Task: estimate the HSE06 with spin–orbit coupling result for the ZnO/CdxZn1−xO (x = 0.1875) heterojunction grown on ZnO(0001) (remark: this method failed a lab check: barrier for holes).
Answer: valence band lineup (ZnO measured from Cd0.1875Zn0.8125O) -0.0956 eV

Q: What does r²SCAN+rVV10 with HSE06 band edges give for the SiO2 (110) (I-42d)/ferroelectric orthorhombic HfO2 (100) interface?
A: The valence band lineup (SiO2 measured from HfO2) is -1.21 eV and the conduction band lineup (SiO2 measured from HfO2) is 0.580 eV.

Task: estimate the r²SCAN+rVV10 result for a stack of two CuAlP2Se6 monolayers.
Answer: normal stiffness K_n 54.7 GPa/nm, interlayer shear stiffness 13.6 GPa/nm and gap between the layers' outermost nuclei 3.33 Å

Task: estimate the r²SCAN+rVV10 result for Zn2SnO4 (001) [spinel (100)] deposited on MgGeAs2 (001).
Answer: ideal work of separation (W_sep) 1.55 J/m2, shortest nearest-neighbour distance across the interface 1.92 Å and interfacial dipole energy -1.60 eV

Q: What does r²SCAN give for Lu5Ge3 (P6_3/mcm)?
A: The D_calc is 9.97 g/cm³, the energy relative to competing phases is -65 meV/atom, the crystal binding energy relative to isolated atoms is 5.03 eV per atom and the D(E_F) is 0.43 per eV per atom.

Task: estimate the r²SCAN+rVV10 result for ε-GaSe (0001) deposited on ScAlN2 (010) [wurtzite (10-10)].
Answer: ideal work of separation (W_sep) 0.580 J/m2, shortest nearest-neighbour distance across the interface 3.07 Å and interfacial dipole energy 0.500 eV

Q: What does r²SCAN+rVV10 with HSE06 band edges give for R-3m PdCoO2(01-12) on F-43m CdTe(100) (remark: this method failed a lab check: a barrier's change between two metals on one substrate)?
A: The n-SBH is 0.523 eV and the p-SBH is 0.768 eV.

Task: estimate the HSE06 with r²SCAN's spin-orbit shift result for a Bi2Te3/MoO3 heterobilayer (remark: unreliable, as it has next to no gap).
Answer: calculated energy gap of MoO3 3.04 eV

Q: What does r²SCAN+rVV10 give for TlAlF4 (001) deposited on SrO (100)?
A: The ideal work of separation (W_sep) is 0.418 J/m2, the shortest nearest-neighbour distance across the interface is 2.54 Å and the interfacial dipole energy is 0.344 eV.

Task: estimate the r²SCAN+rVV10 result for Im-3m Fe(110) on R-3m KNdTe2(0001) (remark: this method failed a lab check: work of separation).
Answer: ideal work of separation (W_sep) 0.379 J/m2

Task: estimate the r²SCAN+rVV10 result for a HfS3/InSe heterobilayer.
Answer: binding energy E_b 14.1 meV Å⁻², separation between the two sheets 3.43 Å and interface dipole potential step -0.0255 eV

Task: estimate the r²SCAN+rVV10 result for Au (111) deposited on RbH (100) (remark: this method failed a lab check: work of separation).
Answer: ideal work of separation (W_sep) 0.783 J/m2

Task: estimate the r²SCAN+rVV10 result for TaNi3 (100) deposited on CrB (111).
Answer: ideal work of separation (W_sep) 4.69 J/m2, shortest nearest-neighbour distance across the interface 1.94 Å and contact potential difference V_CPD -0.108 eV

Q: What does r²SCAN+rVV10 give for HgCdTe2 (100) [zincblende (110)] deposited on MgWO4 (010), lattice match 2?
A: The ideal work of separation (W_sep) is 0.227 J/m2, the shortest nearest-neighbour distance across the interface is 3.09 Å and the interfacial dipole energy is -0.257 eV.

Q: What does r²SCAN+rVV10 with HSE06 band edges give for the FeSn (0001)/AlSb (111)B interface (remark: this method failed a lab check: a barrier's change between two metals on one substrate)?
A: The n-SBH is 1.07 eV and the p-SBH is 0.485 eV.

Q: What does a dielectric-dependent hybrid with spin–orbit coupling give for AgNbO3/CaHfO3 on CaHfO3(001)?
A: The valence band lineup (AgNbO3 measured from CaHfO3) is 1.21 eV, the calculated energy gap of AgNbO3 is 2.25 eV and the calculated energy gap of CaHfO3 is 6.70 eV.

Task: estimate the r²SCAN+rVV10 with HSE06 band edges result for R-3 ZnGeO3(0001) on P63/mmc BN(0001).
Answer: valence band lineup (ZnGeO3 measured from BN) -0.179 eV and conduction band lineup (ZnGeO3 measured from BN) -1.23 eV

Q: What does r²SCAN+rVV10 give for P63/mmc MoSe2(0001) on Pa-3 PtAs2(110)?
A: The ideal work of separation (W_sep) is 0.361 J/m2, the shortest nearest-neighbour distance across the interface is 2.90 Å and the interfacial dipole energy is -0.0747 eV.

Q: What does r²SCAN+rVV10 give for Mo2GaC (0001) deposited on Cu (111)?
A: The ideal work of separation (W_sep) is 4.36 J/m2, the shortest nearest-neighbour distance across the interface is 2.47 Å and the contact potential difference V_CPD is -0.163 eV.

Task: estimate the r²SCAN+rVV10 with HSE06 band edges result for P63/mmc YCuO2(10-10) on Immm Li2PdO2(001).
Answer: valence band lineup (YCuO2 measured from Li2PdO2) 0.326 eV and conduction band lineup (YCuO2 measured from Li2PdO2) 1.01 eV

Q: What does r²SCAN+rVV10 give for the Cr (110)–Al-terminated V2AlC (0001) (211 MAX type) interface?
A: The separation work is 3.97 J/m2, the W_ad (capped at 2γ_metal) is 3.97 J/m2, the angle of contact is 74.5 deg and the separation between the metal and substrate slabs is 2.28 Å.

Q: What does r²SCAN+rVV10 give for Al (111) deposited on rhombohedral MoS2 (0001)?
A: The shortest nearest-neighbour distance across the interface is 2.80 Å and the interfacial dipole energy is -0.670 eV.

Q: What does r²SCAN+rVV10 give for RbTmO2 (0001) deposited on Ge (111)?
A: The ideal work of separation (W_sep) is 0.495 J/m2, the shortest nearest-neighbour distance across the interface is 3.73 Å and the interfacial dipole energy is -3.78 eV.

Q: What does r²SCAN+rVV10 give for Nb (110) deposited on Y2Si2O7 (110), lattice match 2 (remark: this method failed a lab check: work of separation)?
A: The ideal work of separation (W_sep) is 1.39 J/m2.